DFT results

According to r2SCAN+rVV10, hexagonal ordered NiSb0.5P0.5 (space group P-6m2, #187) has a theoretical density of 7.66 g/cm3, a formation energy ΔEcp relative to the most competing phases of 142 meV/atom, an E_coh of 4.30 eV/atom and a density of states at the Fermi level of 0.37 per eV per atom. At the r2SCAN level, triclinic Ag2ScRuO5 (space group P-1, #2) shows a theoretical density of 6.26 g/cm3, a formation energy ΔEcp relative to the most competing phases of 60 meV/atom and an E_coh of 4.86 eV/atom.